HfMo2 (Fd-3m) was studied in r²SCAN, where its Drude plasma frequency equals 5.1 eV, its rms electron speed at E_F equals 0.62 ×10⁶ m/s, its spin-summed Fermi-level DOS equals 0.47 per eV per atom, its electron-phonon coupling strength equals 0.28, its transport EPC parameter equals 0.28 and its energy below which phonons contribute 50% of the transport coupling constant λ_tr equals 22 meV.
stannite-type CuZn2InS4 was studied in r²SCAN, where its single-axis rms displacement u_rms (Cu, 0 K) equals 0.053 Å, its single-axis rms displacement u_rms (Zn, 0 K) equals 0.048 Å, its single-axis rms displacement u_rms (In, 0 K) equals 0.040 Å and its single-axis rms displacement u_rms (S, 0 K) equals 0.050 Å.
Within r2SCAN+rVV10, BiScS3 (P21/m) (300 K) is found to have a κ_L along a in a single 100 nm grain of 1.4 W m-1 K-1, a lattice thermal conductivity along the b axis within a single 100 nm grain of 3.5 W m-1 K-1 and a lattice thermal conductivity along the c axis within a single 100 nm grain of 1.1 W m-1 K-1.
Within r2SCAN+rVV10, InSbS (Cm) (300 K) is found to have a median group velocity of heat-carrying phonons along the direction of lowest thermal conductivity of 1.1 km/s and a median τ of heat-carrying phonons along the direction of lowest κ of 47 ps.
Al5O3N3 (Pmm2) was studied in r²SCAN, where its static dielectric constant ε_0 equals 6.7.
Ba5HfN4F2 (Amm2) was studied in r²SCAN (remark: without LO-TO splitting), where its highest optical phonon frequency at Γ equals 654 cm^-1.
Free carriers (electrons) in olivine-type Ca2GeS4 was studied in HSE06 + SOC, where its largest ratio of power factor to scattering time at room temperature equals 8.7 ×10¹⁰ W/(m K² s), its largest ratio of power factor to scattering time at 600 K equals 18 ×10¹⁰ W/(m K² s) and its largest ratio of power factor to scattering time at 900 K equals 25 ×10¹⁰ W/(m K² s).
Within r2SCAN+rVV10 and PBEsol+U, Y2MnTe4 (Fd-3m) is found to have a static dielectric constant ε_0 of 14.8.